Computed values

Calculations on trimethoxy(phenyl)silane adsorbed on Mo (110), bare (1.12 nm² cell) with transition-state theory on r2SCAN+rVV10 (remark: crowded by its periodic images) yield an Arrhenius activation energy of molecular desorption at 250 °C of 4.52 eV, a log10 of the pre-exponential factor for molecular desorption in s⁻¹ at 250 °C of 21.1, a lg(k$_{des}$/s⁻¹), molecular desorption, T = 150 °C of -32.8, a lg(k$_{des}$/s⁻¹), molecular desorption, T = 250 °C of -22.4, a lg(k$_{des}$/s⁻¹), molecular desorption, T = 350 °C of -15.5 and a lg(k$_{des}$/s⁻¹), molecular desorption, T = 450 °C of -10.5.

Calculations on cubic LiAg$_{2}$Al [Fm$\bar{3}$m, No. 225] with r2SCAN (remark: not checked against measurements) yield a PDOS_Li-s(E$_{F}$)/ΣPDOS(E$_{F}$) of 4 %, a Li p-state weight in the summed PDOS at E$_{F}$ of 3 %, a PDOS_Ag-s(E$_{F}$)/ΣPDOS(E$_{F}$) of 8 %, an Ag p-state weight in the summed PDOS at E$_{F}$ of 9 %, an Ag d contribution to the projected density of states at the Fermi level of 12 % and a PDOS_Al-s(E$_{F}$)/ΣPDOS(E$_{F}$) of 7 %.

With RPBE//rev-vdW-DF2, we obtain for the reaction Rh(Cp)* + O* → Rh* + cyclo[CH(O)CHCHCHCH]* on Rh(211) (remark: the saddle is only one stage's, and another may be higher; a much lower path may exist; DFT didn't follow the whole path) an E$_{a}$ relative to separately adsorbed reactants of 2.42 eV.

With ωB97M-V//ωB97X-D3(BJ), we obtain for the gas-phase dissociation TeF4⁺ → TeF3⁺ + F (remark: not checked against measurements) a ΔE$_{diss}$(0 K) of 0.62 eV.

Calculations on the L12 Al3Sc(111) / 3 atomic planes of N-terminated rock-salt TiN(111) / L12 Al3Sc(111) junction (listed from the bottom up, matched at 1:4:1 surface cells, strained by up to 2.3%, close-packed rows parallel, the two leads aligned) with r2SCAN + Landauer transport (remark: this method missed its lab check on sharp joins of pure metals; an idealized interface) yield an area-specific resistance of 4.60 fΩ m², an average reflection probability R of 71.3 % and a Landauer conductance divided by cross-sectional area of 0.1550 ×10¹⁵ S/m².

Calculations on one O2 molecule on free-standing monolayer 1H-WS2 with two S vacancies, one in each face and as close as they can be (in its physisorption well) with r2SCAN+rVV10 (remark: the molecule can also react with the sheet) yield a O-O bond length in the molecule of 1.225 Å, a greatest distance by which a membrane atom is displaced of 0.00 Å and a total spin magnetic moment of 2 μB.

Calculations on a single Ga adatom on free-standing monolayer h-BN with an H-terminated six-atom ring vacancy (6 rim atoms, one H each) with HSE06+rVV10 on r2SCAN+rVV10 geometries (remark: the same calculation in r2SCAN+rVV10 missed its lab check) yield a depth of the deepest binding site below the free-atom energy (positive if bound) of 0.56 eV, an E$_{TS}$ (through-sheet penetration, free atom = 0) of 0.58 eV, a lowest-energy-site energy with respect to an adatom on the pristine monolayer of -0.25 eV and a transition-state energy for passing through the sheet, relative to an adatom on the pristine sheet of 0.89 eV.

Calculations on the second intermediate species in Si–N bond rupture through attack of H$_{2}$PO$_{4}$⁻ on Si(OH)$_{3}$-N(SiH$_{3}$)$_{2}$ (a molecular model of silicon nitride) in aqueous medium (3 further explicit waters, etchant at 1 mol/L, associative path; at this point: adduct) with ωB97M-V/SMD//B3LYP-D4 yield a Si(central)–N(leaving) Wiberg index of 0.33, an intrinsic atomic orbital (IAO) charge on the Si center of 1.85 e and a leaving-nitrogen IAO charge of -1.11 e.